First-principles data

Q: What does DFT-r2SCAN give for Ti2SiC (P4/mmm) (remark: without LO-TO splitting)?
A: The highest phonon wavenumber at q = 0 (without LO–TO splitting) is 541 cm^-1.